DFT results

We ran HISS on Co₃Al₃Si in R3̄m and found that its isotropic aggregate V_S is 4.298 km/s and its Θ_D (elastic) is 618.6 K.
When Ru₄NiAl₅ in C2/m is calculated with GGA-PBEsol, the density is 7.696 g/cc, the average nearest-neighbor distance ⟨d_NN⟩ is 2.534 Å, the lattice parameter a is 12.55 Å, the unit-cell parameter b is 4.181 Å, the c is 5.113 Å and the angle β between the conventional lattice vectors a and c is 105.8 °.
When Co₃GaAl₂In in C2/m ((001) in-plane biaxial strain of -4.5%) is calculated with r²SCAN, the DOS within ~0.2 eV of E_F is 0.371 states/eV per atom, the spin polarization around the Fermi energy is 23.08 % and the largest single-site spin moment (m_max) is 0.582 μB.
We ran r2SCAN+SOC on NaAu₃ZrTe₄ in P4̄2m ((100) in-plane biaxial strain of -3.6%) (remark: doubtful) and found that its hole effective mass m_h* harmonically averaged over directions is 1.867 mₑ.